First-principles data

crystal	case	method	remark	internuclear distance r between the attacked phosphorus and the leaving oxygen [Å]	d(P–O) between the attacked atom and the O from the molecule [Å]	interatomic distance between the reacting molecule's O and the migrating H [Å]	distance d(O–H) between the leaving and transferred atoms [Å]
B/P co-doped amorphous silica (3 B and 2 P per 14 Si, Si28B6P4O75 supercell)	reaction P-O + CH3OH → P-OCH3 + H-O of one molecule with one P-O bond, at one 1.56 Å bond picked for a low transition state, with the attacked P bonded to 4 O, and the leaving O to 1 P and 1 Si at an angle of 147° to the bond, in the product	r²SCAN+rVV10	the glass is a bond-switching model	3.20	1.55	3.82	0.99